r2SCAN+rVV10 predicts that an In atom (bonded to 3 Cl, and to Ir of the surface) of intact adsorbed InCl3 on bare Ir(111) surface (coverage 0.98 per nm²) (remark: at best metastable, as a reacted form is lower) has a d_min(In–Cl) of 2.31 Å, a longest In–Cl bond length of 2.62 Å, a distance from adsorbate In to the bonded surface Ir atom of 2.57 Å and a vertical offset Δz from the highest non-H atom of the pre-adsorption surface of 2.6 Å.